First-principles data

Q: What does r2SCAN+rVV10 give for Ru_3 on the (101) surface of α-cristobalite SiO2 bearing 4.9 Cl atoms per nm² (most stable flat-lying geometry)?
A: The minimum intra-cluster Ru-Ru bond length is 2.37 angstrom, the min. distance to a surface chlorine atom is 2.58 angstrom, the net Bader charge of the cluster is 0.07 e, the Hirshfeld-partitioned net spin moment on the supported cluster is 7.8 Bohr magnetons and the cluster–substrate binding energy excluding the relaxation of the detached cluster (positive = bound) is 1.07 eV.